Calculated properties

1. LaV3O9 (space group P21/m), La migration by the vacancy mechanism, charge: 3, path: the easiest: r²SCAN on a learned potential's paths migration barrier 2.51 eV
2. Ruddlesden-Popper Ba2SnO4 (space group I4/mmm), Ba migration by the vacancy mechanism, charge: 2, path: the easiest: HSE06 on a learned potential's paths migration barrier 1.68 eV
3. TiO₂ (titanium dioxide), Au interstitial migration, rutile, q = +1: RPA+ on HSE06's orbitals (remark: this method missed its lab check) migration barrier (along [0 0 1]) 0.58 eV
4. HfO₂ (hafnium oxide), vacancy-mediated Hf self-diffusion, polar orthorhombic, q = -4: HSE (remark: In 96 sites r2SCAN's value is 4.78 eV, so it may not be converged with the cell's size; r2SCAN's value in the smaller cell, where this and the later corrections are taken, differs from the larger cell's by 0.23 eV; not checked against measurements) migration barrier (one hop, over the second shortest distance, 3.47 Å) 4.54 eV
5. Ga₂O₃ (gallium oxide), diffusion of O-site N via O vacancies, β-phase, q = +1: r²SCAN (remark: this method missed its lab check) migration barrier (along [0 1 0]) 2.34 eV
6. GaP (gallium phosphide), F interstitial migration, zinc-blende, q = -1: HSE (remark: not checked against measurements) migration barrier (in all three dimensions) 1.09 eV
7. Si₃N₄ (silicon nitride), Ga interstitial migration, β-phase, q = +1: RPA+ on r²SCAN's orbitals (remark: In this method r2SCAN's two structures are level within 0.03 eV, so they probably aren't its own minimum and saddle, and its own barrier may be higher; this method missed its lab check) migration barrier (along [0 0 1]) 0.03 eV
8. GaSb (gallium antimonide), He interstitial migration, zinc-blende, q = 0: HSE migration barrier (in all three dimensions) 0.55 eV
9. Al2O3, N migration by the vacancy mechanism, corundum, on O's site, paired with a vacancy of O, charge -1: r²SCAN (remark: At the highest saddle the closed shell isn't the lowest electronic state; this method missed its lab check) migration barrier (in all three dimensions) 5.17 eV
10. α-Sr₂VO₄, vacancy-mediated Sr self-diffusion, ion charge: 2, path: the easiest: r²SCAN+U on a learned potential's paths migration barrier 1.75 eV
11. BN (boron nitride), diffusion of N-site C via N vacancies, hexagonal, q = 0: CCSD(T) embedded in RPA+ (remark: this method missed its lab check) migration barrier (in all three dimensions) 6.12 eV
12. YF3, H migration by the interstitial mechanism, orthorhombic, charge -1: RPA+ on HSE06's orbitals (remark: this method missed its lab check) migration barrier (in all three dimensions) 0.43 eV